Calculated properties

With ωB97M-V//ωB97X-D3(BJ), we obtain for SiHCl3 + HN(CH3)2 → SiCl3N(CH3)2 + H2 (gas-phase protonolysis) a Eckart tunneling factor at the highest transition state (100 °C) of 6.6, a Eckart tunneling factor at the highest transition state (200 °C) of 2.8, a Eckart tunneling factor at the highest transition state (300 °C) of 1.9 and a Eckart tunneling factor at the highest transition state (400 °C) of 1.6.